DFT results

With GGA-PBEsol, we obtain for In3WV4 [#123] a density of states within about 0.2 eV of the Fermi level of 1.180 states/eV per atom, a spin polarisation near the Fermi level of 12.17 % and a largest spin moment on one atom of 0.421 μB.

When unstrained InPt3 (yixunite, Pm-3m) is measured, the density is 18.33 g/cm³. With r²SCAN, we obtain for Cu3Au-type InPt3 (uniaxial strain ε = -0.8% along [110]) a density of 17.95 g/cm³, a mean distance to the nearest neighbour of 2.819 Å, a shortest distance from Pt to its first shell of neighbours of 2.819 Å, a longest distance from Pt to its first shell of neighbours of 2.846 Å and a mean transverse strain of 0.278 %.

With r²SCAN, we obtain for Cu2Pd3 [#166] a lattice constant a of 2.707 Å, a lattice constant c of 32.36 Å, a density of 10.83 g/cm³ and a mean distance to the nearest neighbour of 2.581 Å.

Calculations on GaBN2 [#39] (at 2 GPa) with DFT-LDA yield a hole mass (harmonic mean over directions) of 1.106 m_e.